Calculations on the Hf-Si pair (Hf_{Ge}–Si_{Ge}) in alpha-quartz GeO2 (charge +1, spin 1/2, about C1 symmetry) with r²SCAN on HSE06 geometries (remark: HSE06, which gave the structure, may spread the hole too far) yield a sum of Ge atomic spin populations of -0.01 electrons, a sum of Hf atomic spin populations of -0.02 electrons, a sum of O atomic spin populations of 1.04 electrons and a sum of Si atomic spin populations of -0.01 electrons.

Calculations on a Mn substitutional on Si in zinc-blende Si0.5Ge0.5 (space group F-43m) (an ordered alloy, charge +1, spin 1, about Td symmetry) with PBEsol on HSE06 geometries (remark: may be spin-contaminated) yield a sum of Ge atomic spin populations of -0.96 electrons, a sum of Mn atomic spin populations of 3.49 electrons and a sum of Si atomic spin populations of -0.53 electrons.